{"formula": "α-cristobalite SiO2(101) with an F coverage of 4.9 nm⁻²", "case": "ligand transfer F* + SiCl2(CH3)2 → Cl* + SiFCl(CH3)2, which hands Cl to a top Si atom (originally bonded to 3 O and 1 F), 1.63 nm² cell", "xc": "RPBE//r2SCAN+rVV10", "remark": "not checked against measurements", "E_ads of the reactant prior to reaction (more negative = stronger binding) [eV]": 0.23, "reaction energy at infinite separation of both reactants and products [eV]": 0.11, "reaction energy with products still adsorbed, relative to the separated reactants [eV]": 0.30, "energy change on desorption of the gaseous product [eV]": -0.19}
{"formula": "amorphous InGaZnO4 of low density (5.24 g/cm³)", "case": "interstitial H (charge 0; with a neutral H atom or a hole on O)", "xc": "LAK on r2SCAN geometries", "remark": "not checked against measurements; a learned potential made the glass; such forms are almost never the stable ones; some sites ionize in HSE06", "rms width of the whole ESR spectrum from In, Ga and H hyperfine splittings (mean of 7 sites) [mT]": 20.9, "narrowest overall EPR linewidth (standard deviation) from In, Ga and H hyperfine interactions across 7 sites [mT]": 14.7, "standard deviation σ of the entire electron paramagnetic resonance spectrum due to indium, gallium and hydrogen hyperfine splittings, largest of 7 sites [mT]": 34.9, "spread in overall ESR rms width from combined In, Ga and H hfs (1σ over 7 sites) [mT]": 6.5}
{"formula": "diamond cubic Si", "sg": "Fd-3m", "case": "interstitial Zn, charge +1, 1 unpaired electron, no free-carrier scattering, 1e20 defects/cm³", "xc": "r2SCAN + T-matrix and Boltzmann transport", "remark": "this method missed its lab check on dopants that give free carriers; leaves out scattering by the defect's spin or reorientation", "phonon thermal conductivity at 200 K [W m⁻¹ K⁻¹]": 112, "phonon thermal conductivity at 400 K [W m⁻¹ K⁻¹]": 60.9, "phonon thermal conductivity at 600 K [W m⁻¹ K⁻¹]": 43.0}
{"formula": "amorphous HfO2 surface with an OH density of 6.7 nm⁻²", "case": "reaction HfCl4 → HfCl3* + Cl* at a full inhibitor layer of aniline (bound by aniline + OH* → C6H6N* + H2O; 4.2 per nm²), 1.19 nm² cell", "xc": "optB88-vdW//r2SCAN+rVV10", "remark": "not checked against measurements; an unconfirmed saddle; one patch of a glass that a learned potential made; other bonds change too", "apparent activation energy relative to the separated reactants [eV]": 1.25, "ETS − EIS, with the adsorbed state as initial state (IS) [eV]": 1.89, "shift of the transition-state energy by the inhibitor, inhibited less uninhibited surface, each at its best site [eV]": 3.26}